Simulation summary

orthorhombic SrAg₂SnSe₄ [I222] / HSE06 + SOC / undoped carriers of each sign (300 K) 2.5e+13 per cm³ / undoped carriers of each sign (600 K) 3.1e+16 per cm³ / undoped carriers of each sign (900 K) 4.7e+17 per cm³
trigonal Ca₃Cu₂Zn₂P₄ [P3̄m1] / r2SCAN + SOC (remark: The undoped crystal's own electrons and holes change the coefficient by 10 μV/K or more up to 10¹⁸ per cm³ at 300 K, up to 10¹⁹ at 600 K and up to 10²⁰ at 900 K, and the second set's often at heavier doping and lower temperature too. Those values hang on the gap, and on giving electrons and holes the same relaxation time. r2SCAN usually makes a gap too narrow. HSE06 gives these bands a gap of 0.64 eV) / undoped carriers of each sign (300 K) 8.1e+17 per cm³ / undoped carriers of each sign (600 K) 1.2e+19 per cm³ / undoped carriers of each sign (900 K) 4e+19 per cm³
Ag2InAlTe4 [I-4] / r2SCAN + SOC (remark: The undoped crystal's own electrons and holes change the coefficient by 10 μV/K or more up to 10¹⁸ per cm³ at 900 K, and the second set's often at heavier doping and lower temperature too. Those values hang on the gap, and on giving electrons and holes the same relaxation time. r2SCAN usually makes a gap too narrow. HSE06 gives these bands a gap of 1.32 eV) / undoped carriers of each sign (600 K) 1.3e+15 per cm³ / undoped carriers of each sign (900 K) 6.6e+16 per cm³
trigonal AuAsTeO₆ [P3̄1c] / r2SCAN + SOC (remark: The undoped crystal's own electrons and holes change the coefficient by 10 μV/K or more up to 10²¹ per cm³ at 300 K, up to 10²¹ at 600 K and up to 10²¹ at 900 K, and the second set's often at heavier doping and lower temperature too. Those values, of which some even have their sign reversed, hang on the overlap, and on giving electrons and holes the same relaxation time. r2SCAN can close a real gap) / undoped carriers of each sign (300 K) 2.3e+20 per cm³ / undoped carriers of each sign (600 K) 3.2e+20 per cm³ / undoped carriers of each sign (900 K) 4.1e+20 per cm³
Tl2SiSe3 [P-1] / HSE06 + SOC / undoped carriers of each sign (900 K) 1e+15 per cm³
monoclinic CaSn₅Te₆ [C2/m] / HSE06 + SOC / undoped carriers of each sign (300 K) 7.1e+13 per cm³ / undoped carriers of each sign (600 K) 6.3e+16 per cm³ / undoped carriers of each sign (900 K) 1.2e+18 per cm³
ottemannite tin sesquisulfide / r2SCAN + SOC (remark: The undoped crystal's own electrons and holes change the coefficient by 10 μV/K or more up to 10¹⁹ per cm³ at 900 K, and the second set's often at heavier doping and lower temperature too. Those values hang on the gap, and on giving electrons and holes the same relaxation time. r2SCAN usually makes a gap too narrow. HSE06 gives these bands a gap of 1.24 eV) / undoped carriers of each sign (600 K) 5.9e+16 per cm³ / undoped carriers of each sign (900 K) 1.6e+18 per cm³
BaAg2GeSe4 [I222] / HSE06 + SOC / undoped carriers of each sign (600 K) 2.3e+15 per cm³ / undoped carriers of each sign (900 K) 9.4e+16 per cm³
cubic cadmium polonide [F4̄3m] / r2SCAN + SOC (remark: The undoped crystal's own electrons and holes change the coefficient by 10 μV/K or more up to 10¹⁹ per cm³ at 300 K, up to 10¹⁹ at 600 K and up to 10²⁰ at 900 K, and the second set's often at heavier doping and lower temperature too. Those values, of which some even have their sign reversed, hang on the gap, and on giving electrons and holes the same relaxation time. r2SCAN can close a real gap. HSE06 gives these bands no gap) / undoped carriers of each sign (300 K) 2.2e+18 per cm³ / undoped carriers of each sign (600 K) 7e+18 per cm³ / undoped carriers of each sign (900 K) 1.4e+19 per cm³
KLi2As [Pmmn] / r2SCAN + SOC / undoped carriers of each sign (600 K) 3.5e+14 per cm³ / undoped carriers of each sign (900 K) 3.2e+16 per cm³
tetragonal AgCu₂TaSe₄ [P4̄2m] / r2SCAN + SOC / undoped carriers of each sign (900 K) 6.7e+15 per cm³
rhombohedral BaSrTe₂ [R3̄m] / r2SCAN + SOC / undoped carriers of each sign (900 K) 1.7e+15 per cm³